Tl-doped Si3Ge (P-4m2, 1.5×10²¹ cm⁻³, 4.17% of Si sites substituted), chemically ordered alloy, neutral supercell dopants, site coordinated by 2 Si + 2 Ge, host r2SCAN lattice constants, mm2 site symmetry, SOC neglected
functional: LAK on r2SCAN geometries
remark: not checked against measurements; another form is close in energy, and other methods may prefer it
height of the conduction valley at 0.33 of the Γ-to-Z distance above the conduction band minimum in the pristine host: 0.156 eV
shift on doping of the conduction valley located 0.33 of the way from Γ to Z relative to the conduction band minimum: 0.006 eV

gallium nitride, (Ca_Ga–V_Ga) defect complex, total spin moment of 1 μB in the +1 charge state and 0 μB in the 0 charge state
functional: r2SCAN
remark: the same atoms are lower as another defect
ΔQ (+1/0): 1.81 amu^½ Å
maximum atomic displacement between charge states +1 and 0: 0.13 angstrom

CHCHO adsorbed on the Rh(100) surface
functional: r2SCAN+rVV10//rev-vdW-DF2
remark: the same calculation in rev-vdW-DF2 missed its lab check
formation energy taking CH4(g), H2O(g) and H2(g) as reference states: 1.82 eV

ordered In0.125Al0.875N [Cm], Pd_In, ordered phase of the alloy
functional: r2SCAN
remark: the spin is unsure
Pd local moment for q = +2 (PAW sphere): 0.38 μB
Pd local moment for q = +1 (PAW sphere): 0.79 μB
Pd local moment for q = 0 (PAW sphere): 1.31 μB
Pd local moment for q = -1 (PAW sphere): 1.03 μB
Pd local moment for q = -2 (PAW sphere): 0.57 μB